Calculated properties

aqueous Zr(OH)3-OZr(OH)3 + H2PO4⁻ reaction (Zr–O cleavage, ZrO2 cluster model), 3 further explicit waters, etchant at 1 mol/L, a path on which the metal first binds the new group by ωB97M-V/SMD//B3LYP-D4 (remark: this method missed its lab check; includes the metal's uptake of water; the metal may hold too few waters; forms with a further bridge, which can be much lower, were left out) => ΔG of the reactant complex vs. separated reactants (25 °C) -63.2 kJ/mol, free energy of the Zr–O bond-forming transition state TS1 relative to the isolated reactants at 25 °C -34.6 kJ/mol, ΔG(INT1) at 25 °C relative to separated reactants (scissile bond intact, incoming non-water ligand coordinated to the metal) -109.1 kJ/mol, free energy of the hydrogen-transfer transition state TS2 with respect to the isolated reactants at 25 °C -70.4 kJ/mol, Gibbs free energy of the second intermediate (bond intact, new non-water ligand on the metal) relative to the separated reactants at 25 °C -102.0 kJ/mol, ΔG(isolated reactants → TS3) at 25 °C with the Zr-O bond forming in TS3 -99.5 kJ/mol
polar orthorhombic (Pca21) ZrO2 with La on 6.25% of the cation sites, Ge on 3.12% of the cation sites and compensating vacancies on 1.56% of the O sites, stress-free, one quasi-random Zr29La2GeO63 cell by LDA (remark: not checked against measurements) => a 5.217 Å, cell length b 5.057 Å, lattice parameter c 5.083 Å
surface reaction CHCCHCHCCH_ads → CHCCHCHCC_ads + H_ads on single-crystal Mo(111) by r2SCAN+rVV10//rev-vdW-DF2 (remark: the same calculation in rev-vdW-DF2 missed its lab check) => intrinsic activation energy of the surface step, from the adsorbed reactant 0.57 eV, energy of the activated complex relative to the reactant in the gas phase -7.32 eV
gaseous Ge(SH)2, name: bis(sulfanyl)germanium by binary-encounter-Bethe (BEB) theory on Hartree-Fock orbitals with an ωB97M-V threshold (remark: not checked against measurements) => Maxwellian electron-impact ionization rate coefficient at Te = 2 eV 5.4e-16 m³/s, Maxwellian electron-impact ionization rate coefficient at Te = 3 eV 3.9e-15 m³/s, Maxwellian electron-impact ionization rate coefficient at Te = 5 eV 2.2e-14 m³/s, Maxwellian electron-impact ionization rate coefficient at Te = 10 eV 9.9e-14 m³/s
CH2OH(ads) → HCHO(ads) + H(ads) on Al-terminated RuAl(100) by rev-vdW-DF2 (remark: not checked against measurements) => ΔE of reaction with adsorbates at infinite separation -0.28 eV
reaction SiH2OC(CH3)(CHC(CH3)(O))* → SiHOC(CH3)(CHC(CH3)(O))* + H* on Ni/Si-terminated NiSi(010) (axes b < a < c) by RPBE//rev-vdW-DF2 => intrinsic activation energy of the surface step, from the adsorbed reactant 0.14 eV
zinc-blende ZnS (space group F-43m), N on S's site, in its lowest form at each charge by DD-r2SCAN (remark: not checked against measurements) => relaxation volume ΔV_rel of the -1 charge state, Fermi energy at the valence band edge -19.6 Å³, trace of the relaxation volume tensor for q = -1, EF at the CBM -29.5 Å³, strain derivative of the defect formation energy, dE_f/dε, for biaxial tension in the (001) plane, q = -1, EF at the VBM 78 meV/%, linear coefficient of E_f(ε) for uniaxial stress in the [110] direction, ε > 0 in tension, charge state -1, εF at the VBM 40 meV/%
isolated HfO2(011) slab of 5 cation layers cleaved from the bulk polar orthorhombic Pmn21 phase, indexed on a 3.4 × 5.1 × 3.8 Å cell, in-plane lattice relaxed, with areas as cut, bare, faces named by its polarization as cut by one-shot HSE06 on r2SCAN+rVV10 orbitals and geometries (remark: not checked against measurements; the film left that phase as it relaxed, and what it became depends on the search) => surface excess energy per unit area relative to the parent crystal, averaged over both sides 0.609 J/m², energy above the bulk monoclinic (P21/c) polymorph 301.3 meV per cation
the reaction NH* + O* → OH* + N* on Ir(111) by harmonic transition-state theory on RPBE//rev-vdW-DF2 => log10 k_fwd (s⁻¹ per site, unit coverages) at 200 °C -2.0, log10 k_fwd (s⁻¹ per site, unit coverages) at 300 °C 0.7, log10 k_fwd (s⁻¹ per site, unit coverages) at 400 °C 2.6, log10 of the reverse reaction rate per site in s⁻¹ at unit coverages and 300 °C 3.9
NbSi2 (niobium disilicide) (space group P6_222), random distribution of Nb on the Si sublattice, 12.2 per 100 lattice sites, or 18% of the Si sites by r2SCAN on PBEsol geometries => DOS at EF 0.43 states/(eV atom)
gas-phase reaction Ru(acac)3 + HF → RuF(acac)2 + Hacac, acac: acetylacetonato by transition-state theory on PBE0-D3(BJ) (remark: not checked against measurements; the saddle lies below the separated products; the barrier from the reactants' complex may be much higher) => log10 of the effective first-order rate constant in s⁻¹ for 100 Pa of coreactant at 200 °C -6.0, log10 of the effective first-order rate constant in s⁻¹ for 100 Pa of coreactant at 300 °C -4.5, log10 of the effective first-order rate constant in s⁻¹ for 100 Pa of coreactant at 400 °C -3.4
unsupported (010) thin film of brookite-phase TiO2 with 6 cation layers, indexed on a 9.2 × 5.4 × 5.1 Å cell, bare by one-shot HSE06 on r2SCAN+rVV10 orbitals and geometries (remark: not checked against measurements) => surface energy γ (mean of both faces) 0.91 J/m²
AlHI2 adsorbed on Al3Sc(111) exposing both Al and Sc atoms by optB88-vdW//rev-vdW-DF2 (remark: the same calculation in rev-vdW-DF2 missed its lab check; some starts fell apart, so it may be short-lived) => adsorption energy E_ads (negative = bound) -2.23 eV, formation energy w.r.t. Al(s) + HI(g) + H2(g) -3.86 eV
an isolated pair of neutral O and Se atoms, lowest electronic state found, positive if the Se end is positive by scalar-relativistic r2SCAN => dipole moment μ at an interatomic distance of 0.15 Å -5.80 D, dipole moment μ at an interatomic distance of 0.2 Å -5.16 D, dipole moment μ at an interatomic distance of 0.25 Å -4.35 D, dipole moment μ at an interatomic distance of 0.3 Å -1.74 D, dipole moment μ at an interatomic distance of 0.35 Å -0.68 D, dipole moment μ at an interatomic distance of 0.4 Å 0.32 D
TiBr on Si-terminated C54-TiSi2(111) by rev-vdW-DF2 (remark: this method missed its lab check) => formation energy w.r.t. Ti(s) + HBr(g) + H2(g) -2.45 eV
β-silicon nitride, substitutional P impurity at the N site (PN), 6h N site, charge +1, 1 unpaired electron, no free-carrier scattering, 1e20 defects/cm³ by r2SCAN + T-matrix and Boltzmann transport (remark: this method missed its lab check on dopants that give free carriers; the defect's scattering is probably a little low; leaves out scattering by the defect's spin or reorientation; this method makes the pure crystal's conductivity far too high) => mean defect-induced phonon scattering rate at 2 THz 3.2 ns⁻¹, mean defect-induced phonon scattering rate at 3 THz 310 ns⁻¹, mean defect-induced phonon scattering rate at 4 THz 130 ns⁻¹, mean defect-induced phonon scattering rate at 6 THz 93 ns⁻¹, mean defect-induced phonon scattering rate at 8 THz 120 ns⁻¹, mean defect-induced phonon scattering rate at 12 THz 120 ns⁻¹
an O vacancy near the interface of SiO2 on Si(111), 3.8 Å into the amorphous SiO2 from interface 2, at a site bonded to 2 Si by HISS (remark: one site in one model; a metastable level in HSE06; the same calculation in HSE06 missed its lab check) => thermodynamic charge-state transition energy (+2/+1) from the top of the silicon valence band 0.48 eV
polar orthorhombic Hf0.5Zr0.5O2 (space group Pca2₁), (101) film at 0% biaxial strain, one quasi-random Hf16Zr16O64 cell by r2SCAN (remark: not checked against measurements) => a 5.265 Å, cell length b 5.051 Å, lattice parameter c 5.078 Å
the gas-phase dissociative electron attachment e⁻ + InCl(OEt) → In(OEt)⁻ + Cl by PBE0-D3(BJ)//ωB97X-D3(BJ) (remark: not checked against measurements) => thermochemical reaction threshold ΔE(0 K) 1.86 eV
interstitial H near the orthorhombic Hf0.5Zr0.5O2(100)/amorphous SiO2 interface, 2.7 Å into the amorphous SiO2 from interface 2, bonded to 1 O at charge +1, bonded to 1 Si + 1 Zr at charge -1, Fermi level at the VBM of orthorhombic Hf0.5Zr0.5O2, against H2 molecules by HISS (remark: one site in one model; not checked against measurements) => E_f (q = +1) -4.94 eV, E_f (q = 0) 2.26 eV
NbP (niobium phosphide) (space group I4_1md) by PBEsol + non-self-consistent spin-orbit coupling on rescaled r2SCAN geometries (remark: not checked against measurements) => bulk ballistic G/A along [100] (T = 300 K) 0.0583 ×10¹⁵ S/m²
gas-phase dissociation SnCl4(SMe2) → SnCl4 + Me2S by r2SCAN-D4//ωB97X-D3(BJ) (remark: not checked against measurements) => bond cleavage energy at 0 K 0.56 eV
surface-bound MoBr on silicon-terminated tetragonal MoSi2(112) by rev-vdW-DF2 (remark: this method missed its lab check) => formation energy w.r.t. Mo(s) + HBr(g) + H2(g) -1.55 eV
monolayer MoS2 with 8.6 O per nm² adsorbed, removal of one surface atom as SO2(g), 1.40 nm² cell by r2SCAN+rVV10 (remark: not checked against measurements; a rebuilt layer, which a real surface needn't reach; an upper bound; its electronic state is in doubt) => lowest removal energy found among the sites, with any ligands supplied by the surface 0.33 eV